Calculated properties

Task: estimate the r2SCAN meta-GGA result for the (0001) surface of NaCu4Sb2 in R-3m.
Answer: workfunction 2.00 eV

Task: estimate the DFT (PBE) result for a (111)-oriented CrB-type vanadium monoboride surface.
Answer: workfunction 4.59 eV